Computed values

Calculations on Co2Pd7Te6 (C2) with r2SCAN yield a modulus of rigidity (G) of 32 GPa and a tensile modulus of 84 GPa. Calculations on NiInC (Pm) with r2SCAN yield a ρ of 6.77 g/cc, a ΔE vs. competing phases of 68 meV atom⁻¹, a cohesive energy per atom of 4.97 eV atom⁻¹ and a D(EF) of 0.34 per eV per atom. Calculations on Sc2Ir4PtBeB2 (P4/mbm) with r2SCAN yield a ρ of 14.03 g/cc, a cohesive energy per atom of 6.70 eV atom⁻¹ and a D(EF) of 0.184 per eV per atom. Calculations on a tetragonal GaTcO4(100) slab (I41md) with r2SCAN yield a specific surface energy of 0.9 J/m2. Calculations on monoclinic ZnHfO3 (Pc) with r2SCAN yield a formation enthalpy of -2.9 eV atom⁻¹. With r2SCAN, we obtain for orthorhombic Co2PtCu2 (Cmmm) a formation enthalpy of -0.1 eV atom⁻¹. Calculations on SrHf2O5 (Immm) with r2SCAN yield a calculated band gap Eg of 2.6 eV. Calculations on an orthorhombic Ta24Os5Au3(110) slab (C222) with r2SCAN yield a specific surface energy of 3.1 J/m2. With PBEsol+DMFT at 600 K with a fixed double counting, paramagnetic, we obtain for orthorhombic Cr3TeSe2 (Cmcm) a charge gap of the paramagnetic DMFT solution of 0.0 eV, a maximum root-mean-square z component of the instantaneous local moment in DMFT of 4.15 μB and a largest long-lived local moment along one axis in paramagnetic DMFT of 4.02 μB. With r2SCAN, we obtain for triclinic Pd5Ag2Si3 (P-1) a formation enthalpy of -0.5 eV atom⁻¹. Calculations on MoMn3As3 (C2/m) with r2SCAN+rVV10 yield a highest magnetic moment on any atom of 3.76 μB, a magnetisation μ0M of 0.76 T, a magnitude of the spin polarisation P at the Fermi energy of 7 % and an E(lowest non-FM order) − E(FM) of -42 meV per magnetic atom. With r2SCAN+rVV10, we obtain for TaCO4 (Immm) a calculated direct band gap of 3.43 eV. With r2SCAN, we obtain for monoclinic TaV2C2 (C2/m) a ρ of 9.15 g/cc, a ΔE vs. competing phases of 33 meV atom⁻¹, a cohesive energy per atom of 7.13 eV atom⁻¹ and a D(EF) of 0.44 per eV per atom. With r2SCAN, we obtain for a cubic MoMn(211) slab (Pm-3m) an electron work function of 3.8 eV. Calculations on K4FeTe3 (Cmc21) with r2SCAN yield a total magnetic moment per atom of 0.0 μB/atom. Calculations on a rhombohedral K2Hg3Sn2(11-20) slab (R-3m) with r2SCAN+rVV10 yield an electron work function of 2.8 eV. With r2SCAN, we obtain for the (211) surface of TlMgGaF6 (Imma) a specific surface energy of 0.6 J/m2. With r2SCAN, we obtain for an orthorhombic Sc3RhC4(101) slab (Immm) an electron work function of 2.9 eV. With r2SCAN+rVV10, we obtain for orthorhombic Ni2GaAlS5 (Pmc21) a formation enthalpy of -0.8 eV atom⁻¹. With r2SCAN, we obtain for tetragonal TiCr2Ir3 (P4/mmm) a formation enthalpy of -0.5 eV atom⁻¹. Calculations on cubic SrZn2MoN4 (P213) with r2SCAN yield a volume of 14 A^3/atom. Calculations on cubic Fe3Ga3Ge4 (Im-3m) with r2SCAN yield a formation enthalpy of 0.1 eV atom⁻¹. Calculations on tetragonal Nd4CuMn3P3O4Te (P4/nmm) with r2SCAN yield a volume of 18 A^3/atom. With r2SCAN, we obtain for an orthorhombic TaAsTe(011) slab (Immm) a specific surface energy of 0.2 J/m2.